Q: What does DFT (r2SCAN) give for monoclinic intermetallic CaAg₃Ga₃(001) surface (P2₁/m, monoclinic) (8.9 Å thick)?
A: The mean density of states in a window of roughly ±0.2 eV centred on EF is 0.390 states/eV per atom.

Q: What does vdW-DF3-opt2 give for hexagonal intermetallic CaCuSn(10-10) surface (P-62m, hexagonal) (19.1 Å thick)?
A: The mean density of states in a window of roughly ±0.2 eV centred on EF is 0.513 states/eV per atom.

Q: What does hybrid DFT (HSE06) give for tetragonal intermetallic FeCoPt₄Ni₄(110) surface (P4mm, tetragonal) (3.8 Å thick)?
A: The mean density of states in a window of roughly ±0.2 eV centred on EF is 0.305 states/eV per atom and the largest atomic spin magnetic moment is 3.580 μB.

Task: estimate the hybrid DFT (HSE06) result for tetragonal TaBa₂S₂Se₂(001) surface (I4/mmm, tetragonal) (16.1 Å thick).
Answer: mean density of states in a window of roughly ±0.2 eV centred on EF 0.442 states/eV per atom

Q: What does DFT (PBEsol) give for the (001) surface of Nb4Au (C2/m) (5.4 Å film)?
A: The mean density of states in a window of roughly ±0.2 eV centred on EF is 1.243 states/eV per atom.

Q: What does DFT (PBEsol) give for a (001) film of NbV2Ga2 (about 10 Å thick ({110} on the underlying tetragonal axes), with W for the outermost V)?
A: The mean density of states in a window of roughly ±0.2 eV centred on EF is 0.956 states/eV per atom.

Q: What does hybrid DFT (HSE06) give for a (100)-oriented film of intermetallic SrMg₂PtGa (ca. 9 Å thick)?
A: The mean density of states in a window of roughly ±0.2 eV centred on EF is 0.439 states/eV per atom.

Task: estimate the DFT (r2SCAN) result for rhombohedral Pb₂CGe (R3m, rhombohedral).
Answer: mean density of states in a window of roughly ±0.2 eV centred on EF 0.225 states/eV per atom and mean Fermi velocity ⟨vF⟩ 5.654 10⁵ m/s

Task: estimate the hybrid DFT (HSE06) result for the (11-20) surface of MgTi2C (R3m) (9.2 Å film).
Answer: mean density of states in a window of roughly ±0.2 eV centred on EF 0.489 states/eV per atom

Q: What does DFT (r2SCAN) give for rhombohedral intermetallic CaAu₂Al(11-20) surface (R-3m, rhombohedral) (4.5 Å thick) (remark: doubtful)?
A: The mean density of states in a window of roughly ±0.2 eV centred on EF is 0.315 states/eV per atom.

Q: What does DFT (PBEsol) give for the (100) face of tetragonal calcium cobalt nickel germanide (CaCoNiGe₂) (I-4m2, tetragonal) (7.9 Å thick)?
A: The mean density of states in a window of roughly ±0.2 eV centred on EF is 0.745 states/eV per atom and the largest atomic spin magnetic moment is 0.000 μB.

Task: estimate the r²SCAN+D3(BJ)+SOC result for the (11-20) face of hexagonal iridium boride (IrB₃) (P-6m2, hexagonal) (5.8 Å thick) (remark: doubtful).
Answer: mean density of states in a window of roughly ±0.2 eV centred on EF 0.350 states/eV per atom

Task: estimate the r²SCAN+SOC result for the (001) face of orthorhombic tantalum vanadium boride (TaVB₃) (Cmcm, orthorhombic) (9.1 Å thick).
Answer: mean density of states in a window of roughly ±0.2 eV centred on EF 0.280 states/eV per atom

Q: What does DFT (r2SCAN) give for the (110) surface of YRhPdZn (F-43m) (9.1 Å film) (remark: doubtful)?
A: The mean density of states in a window of roughly ±0.2 eV centred on EF is 0.454 states/eV per atom.

Task: estimate the DFT (PBEsol) result for Nb3W2Mo3 (P-1) (remark: doubtful: it relaxed to a cell whose proportions differ from the given one's by over 8%).
Answer: mean density of states in a window of roughly ±0.2 eV centred on EF 0.467 states/eV per atom, GH 111.7 GPa, VRH Young's modulus 292.3 GPa, isotropic Poisson ratio (VRH) 0.308, polycrystalline longitudinal sound velocity 5.791 km s⁻¹ and isotropic aggregate VS 3.049 km s⁻¹

Task: estimate the SG4 result for orthorhombic intermetallic Ba₆Mg₂In (Fmmm, orthorhombic).
Answer: mean density of states in a window of roughly ±0.2 eV centred on EF 1.000 states/eV per atom

Q: What does hybrid DFT (HSE06) give for tetragonal ordered W₀.₁Mo₀.₉(110) surface (P4/mmm, tetragonal) (4.4 Å thick) (remark: doubtful)?
A: The mean density of states in a window of roughly ±0.2 eV centred on EF is 0.700 states/eV per atom.

Q: What does DFT (PBEsol) give for a (100)-oriented film of potassium palladium sulfide (K₂PdS₂) (~9 Å thick, outermost K replaced by Rb)?
A: The mean density of states in a window of roughly ±0.2 eV centred on EF is 0.176 states/eV per atom.

Task: estimate the r²SCAN+rVV10 result for rhombohedral intermetallic Sc₄PtNi₂Au(11-20) surface (R-3m, rhombohedral) (6.8 Å thick).
Answer: mean density of states in a window of roughly ±0.2 eV centred on EF 0.612 states/eV per atom

Q: What does hybrid DFT (HSE06) give for rhombohedral scandium indium oxide (ScInO) (R-3m, rhombohedral)?
A: The mean density of states in a window of roughly ±0.2 eV centred on EF is 0.313 states/eV per atom.

Q: What does hybrid DFT (HSE06) give for a (100) film of FePt8 (about 8 Å thick ({110} on the underlying cubic axes), with Ag for the outermost Pt)?
A: The mean density of states in a window of roughly ±0.2 eV centred on EF is 0.364 states/eV per atom, the spin polarization P close to the Fermi level is -12.91 % and the largest atomic spin magnetic moment is 3.663 μB.

Task: estimate the hybrid DFT (HSE06) result for 4H-Ag(10-11) surface (P6₃/mmc, hexagonal) (11.4 Å thick).
Answer: mean density of states in a window of roughly ±0.2 eV centred on EF 0.258 states/eV per atom

Q: What does SOGGA give for tetragonal intermetallic Ru₂CuAl₃(110) surface (P4/mmm, tetragonal) (8.6 Å thick)?
A: The mean density of states in a window of roughly ±0.2 eV centred on EF is 0.543 states/eV per atom.

Q: What does r²SCAN+SOC give for tetragonal intermetallic Pd₅Ni₂ (I4/mmm, tetragonal)?
A: The mean density of states in a window of roughly ±0.2 eV centred on EF is 1.186 states/eV per atom, the largest atomic spin magnetic moment is 0.845 μB and the magnitude of the largest atomic orbital magnetic moment is 0.055 μB.